amorphous ternary oxide containing indium and gallium in a mole ratio of 1 to 5, O atom (neighbours Ga at 1.84 Å (which has 4 O), Ga at 1.89 Å (4 O), Ga at 2.24 Å (5 O); 3.41 Å from the defect) at an O vacancy holding one H (charge +1; as H on metal; the missing O was bonded to 3 Ga; nearest metals Ga at 1.8 Å, Ga at 2.0 Å, Ga at 2.1 Å, Ga at 3.1 Å and Ga at 3.6 Å) by r²SCAN (remark: such values missed their lab check; a learned potential made the glass) => quadrupole coupling C_Q of ¹⁷O 5.56 MHz, field-gradient asymmetry η 0.85
amorphous ternary oxide containing gallium and zinc in a mole ratio of 1 to 5, O atom (bonded to 3 Zn; 2.94 Å from the defect) at an O vacancy holding one H (charge -1; as H on metal; the missing O was bonded to 1 Ga and 2 Zn; nearest metals Ga at 1.5 Å, Zn at 1.5 Å, Zn at 1.9 Å, Zn at 3.1 Å and Zn at 3.2 Å) by r²SCAN (remark: such values missed their lab check; a learned potential made the glass; it may ionize in a larger cell; metals trap two of the electrons, and in HSE06 such forms are almost never as stable as charge +1) => quadrupole coupling C_Q of ¹⁷O 2.24 MHz, field-gradient asymmetry η 0.44
amorphous ternary oxide containing indium and gallium in a mole ratio of 1 to 2, O atom (bonded to 2 In and 2 Ga; 3.08 Å from the defect) at interstitial H (charge +1; as a hydroxyl; nearest metals Ga at 2.4 Å, In at 2.6 Å, In at 2.7 Å, In at 2.9 Å and Ga at 3.1 Å) by r²SCAN (remark: such values missed their lab check; a learned potential made the glass) => quadrupole coupling C_Q of ¹⁷O -3.45 MHz, field-gradient asymmetry η 0.45
amorphous oxide with a metal composition of In:Ga:Zn = 5:1:6, O atom (bonded to 3 In and 1 Ga; 2.86 Å from the defect) at an O vacancy holding two H (charge 0; as one H on metal and a hydroxyl; the missing O was bonded to 2 In and 1 Ga; nearest metals Ga at 1.9 Å, In at 2.3 Å, In at 2.5 Å, Zn at 3.2 Å and Zn at 3.8 Å) by HSE06 on r2SCAN geometries (remark: such values missed their lab check; a learned potential made the glass; it may ionize in a larger cell) => quadrupole coupling C_Q of ¹⁷O -3.78 MHz